First-principles data

At the r2SCAN ΔSCF on r2SCAN+rVV10 geometries level, a B atom (in BCl2; bonded to 2 Cl, and to 2 Si of the surface) of reacted BCl3 (split into BCl2 (on Ni and Si) and Cl (on Si)) on bare NiSi(010), in the setting Pnma, whose b is the shortest axis (coverage 0.89 per nm²) (remark: not checked against measurements; the thin slab distorts; the surface is metastable, as it has a lower form; other products may be lower) shows a XPS chemical shift of B 1s vs. B bonded to 3 Cl in BCl3(g) (adsorbate-free surface work function added) of -5.82 eV, a B 1s binding-energy shift excluding final-state relaxation, with the pre-adsorption surface work function added (reference: B bonded to 3 Cl in gas-phase BCl3) of -2.29 eV and a core-hole relaxation component of the boron 1s binding energy shift relative to B bonded to 3 Cl in an isolated BCl3 molecule, vacuum-aligned by adding the work function of the adsorbate-free slab of -3.53 eV.
According to DFT-r2SCAN, an O atom (bonded to 2 In and 1 Ga; 2.93 Å from the defect) at an O vacancy (charge 0; the missing O was bonded to 1 In and 3 Ga; nearest metals Ga at 1.8 Å, Ga at 2.3 Å, Ga at 2.3 Å, In at 2.4 Å and Ga at 3.6 Å) in non-crystalline InGaZnO4 (remark: not checked against measurements; a learned potential made the glass; it may ionize in a larger cell; with the core hole its sign may differ) has an O 1s binding energy shift in the initial-state approximation, relative to the O mean in the pristine film of -0.24 eV and a defect-induced initial-state shift in the O 1s binding energy of the same atom of -0.09 eV.